r2SCAN + T-matrix and Boltzmann transport predicts that a Li-on-C substitution (Li_C) in 3C-SiC (defect charge +3, off-center Li resembling an interstitial next to a vacancy, scattering by free carriers excluded, 1e20 defects per cm³) (remark: this method missed its lab check on dopants that give free carriers; the defect's scattering is probably a little low) has a mean phonon-defect scattering rate from the force-constant change alone (2 THz) of 0.44 ns⁻¹, a mean phonon-defect scattering rate from the force-constant change alone (3 THz) of 3.2 ns⁻¹, a mean phonon-defect scattering rate from the force-constant change alone (4 THz) of 20 ns⁻¹, a mean phonon-defect scattering rate from the force-constant change alone (6 THz) of 330 ns⁻¹, a mean phonon-defect scattering rate from the force-constant change alone (8 THz) of 140 ns⁻¹ and a mean phonon-defect scattering rate from the force-constant change alone (12 THz) of 130 ns⁻¹.